Computed values

* orthorhombic Mn-Fe-Co-Ni compound Mn2FeCo4Ni5 in Pmm2, No. 25: DFT-PBEsol energy of formation -0.01 eV per atom
* orthorhombic zirconium nickel silicide (ZrNiSi2) in Cmcm, No. 63: MACE-MPA-0 (machine-learned potential) lowest optical phonon at the zone centre (negative if imaginary) 85.12 cm⁻¹
* tetragonal Sc2Ge2O7 (scandium digermanate) in P43212, No. 96: MACE-MPA-0 (machine-learned potential) energy of formation -2.68 eV per atom
* tetragonal ordered Zr0.5Ti0.5FeIrGa in P-4m2, No. 115: MACE-MPA-0 (machine-learned potential) energy of formation -0.52 eV per atom
* monoclinic Y4H11F in Cm, No. 8: DFT-PBEsol lowest optical phonon at the zone centre (negative if imaginary) 94.74 cm⁻¹
* orthorhombic Cd-Sn-Bi compound CdSnBi2 in Pmmn, No. 59: DFT-HSE06 density of states within about 0.2 eV of the Fermi level 0.388 states/eV per atom
* tetragonal europium nickel silicide (EuNiSi3) in I4mm, No. 107: DFT-PBEsol (remark: doubtful: the average over energy may be far from the value at the Fermi level itself, and can even change the other way) density of states within about 0.2 eV of the Fermi level 0.497 states/eV per atom, spin polarisation near the Fermi level 44.20 %
* monoclinic ordered GdTa0.5Nb0.5O4 in P2, No. 3: HSE03 onset of strong absorption (10 per μm) 5.641 eV, reflectance at 589 nm 14.06 %, refractive index at 589 nm 2.200, extinction coefficient at 589 nm 0.000, refractive index at 193 nm 2.948, extinction coefficient at 193 nm 0.802
* SrIr3In2 in P6/mmm: WC density of states within about 0.2 eV of the Fermi level 0.635 states/eV per atom
* LaLuGeN2O2 in P3m1: DFT-PBEsol volume 16.2 Å³ per atom
* rhombohedral C4Cl3CoO4Ge in R3, No. 146: HSE06+D3 calculated band gap 4.67 eV
* monoclinic La-Y-Co-In compound LaY2Co4In2 in C2/m, No. 12: DFT-r2SCAN volume 20.9 Å³ per atom